compound & system & functional & remark & result \\
\hline
bulk AlN (P63mc) in which carbon occupies 2.78% of the aluminum positions (impurity density 1.3×10²¹ cm⁻³) & periodic array of neutral dopants, at the undoped r2SCAN lattice, lowest competing form, site symmetry 3m & DFT-r2SCAN & not checked against measurements & energy relative to the preferred form with site symmetry m 0.36 eV; ⟨dNN⟩ around C 1.824 Å; distance from C to its closest neighboring atom 1.526 Å; length of the longest bond between carbon and its nearest neighbours 2.716 Å; deviation of the carbon position from the ideal site 0.36 Å; magnetic moment per dopant atom 1 Bohr magnetons \\
GaN (P63mc) with F on 2.78% of the N sites (1.2×10²¹ cm⁻³) & periodic array of neutral dopants, at the undoped r2SCAN lattice, second-lowest competing form, site symmetry m & DFT-r2SCAN & not checked against measurements & energy relative to the preferred form with site symmetry m 0.08 eV; ⟨dNN⟩ around F 2.195 Å; distance from F to its closest neighboring atom 1.901 Å; length of the longest bond between fluorine and its nearest neighbours 2.480 Å; deviation of the fluorine position from the ideal site 0.86 Å \\